DFT results

crystal & symmetry & system & theory & remark & result & observed \\
\hline
cubic AlWTaTi & F-43m & - & RPA@r2SCAN & - & formation energy per atom -0.2 eV atom⁻¹ & - \\
tetragonal Ag4NaCl5 & I4/mmm & - & rev-vdW-DF2 & doubtful: it includes the strain energy of another functional's geometry & formation energy per atom -0.8 eV atom⁻¹ & - \\
B19 MoRh & Pmma & +1.5% shear strain between [100] and [001] & MS-PBEl & - & computed bandgap 0.0 eV & unstrained MoRh (phase not stated): band gap = 0 eV (a metal, no gap) \\
orthorhombic GaAu2BaGe & F222 & - & r2SCAN meta-GGA & - & volume 23 Å³ per atom & - \\
cubic ZnZr3C & Pm-3m & - & DFT-LDA & - & formation energy per atom -0.5 eV atom⁻¹ & - \\
cubic LiIn3 & Pm-3m & - & HSE06 hybrid DFT & - & computed bandgap 0.0 eV & - \\
rhombohedral Sc2MgC & R-3m & - & r2SCAN meta-GGA & without LO-TO splitting & maximum zone-center phonon frequency (no LO-TO splitting) 488 cm-1 & - \\
cubic ruthenium ditelluride & Pa-3 & 3 GPa & DFT (PBEsol) & doubtful: the gap is so narrow that the bands may be crossed or inverted & computed smallest valence-to-conduction band gap at the same k-point 0.357 eV & - \\
YPdGe2 & R-3m & - & DFT (PBEsol) & without LO-TO splitting & maximum zone-center phonon frequency (no LO-TO splitting) 219 cm-1 & - \\
zincblende magnesium selenide & - & (111)-plane biaxial strain: +2.25%, cell clamped out of plane & PET-MAD-S 1.6 (machine-learned potential) & - & lowest zone-centre optic mode frequency (negative when imaginary) 255.9 cm-1 & - \\
tetragonal Mo3TaW2 & P4mm & fixed Ti2TaMo3 cell & r2SCAN meta-GGA & - & basal-plane resistivity due to electron-phonon scattering at room temperature 5.260 μΩ·cm; 300 K lattice-scattering resistivity along c 6.005 μΩ·cm; EPC constant λ 0.253; electronic mean free path at room temperature 18.30 nm & - \\
Sb3AsO4F4 & P1 & - & HSE06+BSE & - & binding energy E_b of the lowest-energy direct exciton 0.613 eV; first bright exciton energy E_X 3.987 eV; index of refraction n at a wavelength of 589 nm accounting for electron-hole attraction 2.124 & - \\